r²SCAN gives Y2Ni3PtAs4 in P-4m2, tetragonal a plasma energy ħω_p of 3.96 eV, a Fermi velocity vF (rms) of 5.25 ×10⁵ m/s, a product of resistivity and mean free path of 17.6 ×10⁻¹⁶ Ω m², a ħω_p,min of 3.34 eV, a plasma frequency along the direction where it is highest of 4.24 eV and a product of bulk resistivity and mean free path (ρ0λ) along the optimal axis of 14.9 ×10⁻¹⁶ Ω m². r²SCAN gives Mo6Ga31 in P-1, triclinic a density of electronic states at εF of 0.30 per eV per atom. r²SCAN gives YSc3Pt2 in Pmc2_1, orthorhombic a cell volume per atom of 21.4 Å3/atom. r²SCAN predicts that Ag6GeO4(SeO4) in I4_1/amd, tetragonal has a Se 4p electron count per atom (filled states) of 1.4, a centroid of the occupied Se 4p PDOS (EF = 0) of -7.33 eV, an O 2p electron count per atom (filled states) of 5.0 and a centroid of the occupied O 2p PDOS (EF = 0) of -4.20 eV. r²SCAN gives MnFe2InC in C2/m an elastic stiffness constant C11 of 245 GPa, an elastic stiffness constant C12 of 96.2 GPa, an elastic stiffness constant C13 of 63.7 GPa, an elastic stiffness constant C22 of 296 GPa, an elastic stiffness constant C23 of 64.1 GPa and an elastic stiffness constant C33 of 261 GPa. HSE06 predicts that CrVMoO6 in P4_2nm, tetragonal has a calculated band gap Eg of 1.11 eV. r2SCAN+rVV10 predicts that C12H10CdCl2N2O6 in P2_1/c, monoclinic has a formation energy from the elements of -0.47 eV per atom. r2SCAN+rVV10 shifted to the HSE06 gap predicts that Ba2CaS3 in P-3m1, trigonal has a static index of refraction (electronic only) of 2.13, a high-frequency relative permittivity of 4.53, a refractive index at 589 nm of 2.22, a Δn(λ → ∞) of 0.010, a birefringence at a wavelength of 589 nm of 0.015 and an Abbe's number of 15.